Computed values

Crystal, System, Functional, Remark, Result
5-layer stack of BN in Ab Bc Ca Ac Ba stacking, "sites lettered from the bottom, anions in capitals", r2SCAN+rVV10, not checked against measurements, CBM energy at the M point referenced to the top-surface vacuum level -1.375 eV; contribution of layer 1 from the bottom to the conduction band minimum 3 %; contribution of layer 2 from the bottom to the conduction band minimum 15 %; contribution of layer 3 from the bottom to the conduction band minimum 40 %; contribution of layer 4 from the bottom to the conduction band minimum 34 %; contribution of layer 5 from the bottom to the conduction band minimum 8 %
5-layer MoS2 slab with the stacking sequence AbA-CaC-AcA-CbC-BcB, "sites lettered from the bottom, anions in capitals", r2SCAN+rVV10, not checked against measurements, "CBM energy at 0.53 of the distance from Γ to K, referenced to the top-surface vacuum level -4.448 eV; contribution of layer 1 from the bottom to the conduction band minimum 8 %; contribution of layer 2 from the bottom to the conduction band minimum 32 %; contribution of layer 3 from the bottom to the conduction band minimum 38 %; contribution of layer 4 from the bottom to the conduction band minimum 17 %; contribution of layer 5 from the bottom to the conduction band minimum 5 %"
5-layer stack of WSe2 in AbA CaC BcB CbC BaB stacking, "sites lettered from the bottom, anions in capitals", r2SCAN+rVV10, not checked against measurements, "CBM energy at 0.53 of the distance from Γ to K, referenced to the top-surface vacuum level -3.860 eV; contribution of layer 1 from the bottom to the conduction band minimum 3 %; contribution of layer 2 from the bottom to the conduction band minimum 15 %; contribution of layer 3 from the bottom to the conduction band minimum 39 %; contribution of layer 4 from the bottom to the conduction band minimum 34 %; contribution of layer 5 from the bottom to the conduction band minimum 9 %"
5-layer stack of WS2 in AbA BcB CaC BcB CaC stacking, "sites lettered from the bottom, anions in capitals", HSE06 on r2SCAN+rVV10 geometries, not checked against measurements, E_CBM(K) − E_vac (top side) -3.896 eV; contribution of layer 1 from the bottom to the conduction band minimum 100 %; contribution of layer 2 from the bottom to the conduction band minimum 0.00 %; contribution of layer 3 from the bottom to the conduction band minimum 0.00 %; contribution of layer 4 from the bottom to the conduction band minimum 0.00 %; contribution of layer 5 from the bottom to the conduction band minimum 0.00 %